Calculated properties

We ran LAK on r2SCAN geometries on a Zn atom (neighbours O at 1.92 and 2.00 Å; H at 1.62 and 1.67 Å; nearest metal Ga at 3.01 Å; 1.62 Å from the defect) at an O vacancy holding two H (charge +1; as two H on metals; the missing O was bonded to 1 Ga and 2 Zn; nearest metals Zn at 1.7 Å, Zn at 2.6 Å, Ga at 3.5 Å, Zn at 3.5 Å and Zn at 3.5 Å) in amorphous InGaZnO4 (a-InGaZnO4) (remark: a learned potential made the glass; this form is never the stable one in HSE06) and found that its net s spin on the atom (in its PAW sphere) is -0.019 electrons, its net p spin on the atom (in its PAW sphere) is 0.041 electrons and its net d spin on the atom (in its PAW sphere) is 0.057 electrons.
When a Zn atom (neighbours O at 1.93, 1.94, 1.96 and 2.28 Å; nearest metal Zn at 2.84 Å; 2.06 Å from the defect) at an O vacancy (charge +1; the missing O was bonded to 1 Ga and 3 Zn; nearest metals Zn at 1.9 Å, Zn at 2.0 Å, Zn at 2.1 Å, Ga at 2.1 Å and Ga at 3.2 Å) in gallium zinc oxide (amorphous, 1 Ga per 1 Zn) is calculated with DFT-r2SCAN (remark: a learned potential made the glass; this form is never the stable one in HSE06), the net s spin on the atom (in its PAW sphere) is 0.014 electrons, the net p spin on the atom (in its PAW sphere) is 0.015 electrons and the net d spin on the atom (in its PAW sphere) is 0.007 electrons.